First-principles data

Crystal & Symmetry & Functional & Cell volume per atom [Å3/atom] \\
\hline
Ba3Pa2O5N2 & I4/mmm & r2SCAN & 19 \\
ScZr2Cu3 & P4/mmm & r2SCAN & 17 \\